Simulation summary

| Formula | Space group | System | Method | Remark | Isotropic hyperfine parameter a for ²⁷Al [MHz] | ²⁷Al anisotropic hyperfine constant b (A∥ = a + 2b) [MHz] |
|---|---|---|---|---|---|---|
| α-Al2O3 | R-3c | Co on Al's site, charge -1, spin 3/2, about C3 symmetry, nucleus: Al with 6 O at 1.81 to 1.99 Å, 3.18 Å from the atom with the most spin, mean of 3 alike | DD-PBE0 on HSE06 geometries | the isotropic part lacks core polarization | -0.20 | 0.59 |
| w-aluminum nitride | - | Y substituting for Al complexed with a N-site vacancy (Y_Al–V_N), charge -1, spin 1, about Cs symmetry, nucleus: Al with 4 N at 1.86 to 1.90 Å, 5.32 Å from the atom with the most spin, mean of 2 alike | HSE06 | the ground state is unsure; the isotropic part lacks core polarization | 15.3 | 1.02 |